[r2SCAN+U] rhombohedral Sr3CoScO6 in R-3c, rhombohedral, at a temperature of 600 K: median free path (heat carriers) = 9.6 nm, median speed (heat carriers) = 3.6 km/s, median lifetime (heat carriers) = 3.1 ps
[r2SCAN+U] orthorhombic YMnGaO5 in Pbam, orthorhombic, at a temperature of 300 K: median free path (heat carriers) = 79 nm, median speed (heat carriers) = 3.8 km/s, median lifetime (heat carriers) = 15 ps
[r2SCAN+U] Gd5V2O12 in C2, at 600 K: median free path (heat carriers) = 28 nm, median speed (heat carriers) = 2.9 km/s, median lifetime (heat carriers) = 8.3 ps
[r2SCAN meta-GGA] ZnV2Te2O10 in P-1, at 600 K: median free path (heat carriers) = 4.3 nm, median speed (heat carriers) = 2.7 km/s, median lifetime (heat carriers) = 1.7 ps
[r2SCAN+rVV10] rock-salt BaTe in Fm-3m, cubic, at a temperature of 300 K: median free path (heat carriers) = 39 nm, median speed (heat carriers) = 1.8 km/s, median lifetime (heat carriers) = 16 ps
[r2SCAN meta-GGA] rhombohedral B13C2 in R-3m, rhombohedral, at a temperature of 300 K: median free path (heat carriers) = 210 nm, median speed (heat carriers) = 8.1 km/s, median lifetime (heat carriers) = 25 ps
[r2SCAN meta-GGA] monoclinic KCr3S5 in C2/m, monoclinic, at a temperature of 600 K: median free path (heat carriers) = 10 nm, median speed (heat carriers) = 2.7 km/s, median lifetime (heat carriers) = 3.8 ps
[r2SCAN meta-GGA] triclinic IrP2O7 in P-1, triclinic, at a temperature of 600 K: median free path (heat carriers) = 19 nm, median speed (heat carriers) = 3.2 km/s, median lifetime (heat carriers) = 5.3 ps
[r2SCAN meta-GGA] tetragonal Sr2ZnN2 in I4/mmm, tetragonal, at a temperature of 600 K: median free path (heat carriers) = 10 nm, median speed (heat carriers) = 2.5 km/s, median lifetime (heat carriers) = 4.4 ps
[r2SCAN+rVV10] tetragonal AgCd2GaSe4 in I-42m, tetragonal, at a temperature of 300 K: median free path (heat carriers) = 51 nm, median speed (heat carriers) = 1.7 km/s, median lifetime (heat carriers) = 33 ps
[r2SCAN meta-GGA] tetragonal MgCdSi2As4 in I-4, tetragonal, at a temperature of 600 K: median free path (heat carriers) = 120 nm, median speed (heat carriers) = 2.5 km/s, median lifetime (heat carriers) = 38 ps
[r2SCAN+rVV10] tetragonal RbMgP in P4/nmm, tetragonal, at a temperature of 300 K: median free path (heat carriers) = 42 nm, median speed (heat carriers) = 2.4 km/s, median lifetime (heat carriers) = 15 ps
[r2SCAN meta-GGA] monoclinic Mg2Pd3O8 in C2/m, monoclinic, at a temperature of 600 K: median free path (heat carriers) = 45 nm, median speed (heat carriers) = 3.6 km/s, median lifetime (heat carriers) = 11 ps
[r2SCAN meta-GGA] tetragonal ordered AlAs0.5P0.5 in I-42d, tetragonal, at a temperature of 600 K: median free path (heat carriers) = 180 nm, median speed (heat carriers) = 3.6 km/s, median lifetime (heat carriers) = 45 ps
[r2SCAN+rVV10] orthorhombic SrCaMgSbAs in Cmc21, orthorhombic, at a temperature of 600 K: median free path (heat carriers) = 14 nm, median speed (heat carriers) = 2.3 km/s, median lifetime (heat carriers) = 5.3 ps
[r2SCAN meta-GGA] delafossite CuInO2, at a temperature of 600 K: median free path (heat carriers) = 61 nm, median speed (heat carriers) = 2.8 km/s, median lifetime (heat carriers) = 17 ps